Nb₂C(100) [Pnma] on a KSmS₂(101̄1) [R3̄m] substrate was studied in r2SCAN+rVV10 (remark: this method failed a lab check: work of separation), where its interfacial work of separation equals 1.42 J m-2. PtSi(011) [Pnma] on an AuSn₄(001) [Ccce] substrate was studied in r2SCAN+rVV10, where its interfacial work of separation equals 1.76 J m-2, its d_min (film–substrate) equals 2.50 Å and its work function of PtSi minus that of AuSn₄ equals 0.63 eV. La₂TiO₅(001) [Pnma] on an InSb(110) [F4̄3m] substrate was studied in r2SCAN+rVV10, where its interfacial work of separation equals 0.70 J m-2, its d_min (film–substrate) equals 2.03 Å and its interface dipole equals -1.41 eV. Within r2SCAN+rVV10, PtAl(110) [P2₁3] on a Ca₂SnO₄(101) [Pbam] substrate (remark: this method failed a lab check: work of separation) is found to have an interfacial work of separation of 1.86 J m-2. LaMg₃(100) [Fm3̄m] on a LaOF(100) [P4/nmm] substrate was studied in r2SCAN+rVV10 (remark: this method failed a lab check: work of separation), where its interfacial work of separation equals 0.86 J m-2. CdZnTe₂(100) [P4̄m2] [zincblende (110)] on a Cu₂ZnGeS₄(110) [I4̄2m] substrate was studied in r2SCAN+rVV10, where its interfacial work of separation equals 0.69 J m-2, its d_min (film–substrate) equals 2.47 Å and its interface dipole equals -0.13 eV. R-3m Ba2NF(10-14) on Pnma SrHfO3(101) was studied in r2SCAN+rVV10, where its interfacial work of separation equals 2.62 J m-2, its d_min (film–substrate) equals 2.07 Å and its interface dipole equals -1.49 eV. Within r2SCAN+rVV10, P63/mmc Mg(10-10) on P63/mmc ZrNi3(10-11) is found to have an interfacial work of separation of 3.39 J m-2, a d_min (film–substrate) of 2.44 Å and a work function of Mg minus that of ZrNi₃ of -1.02 eV.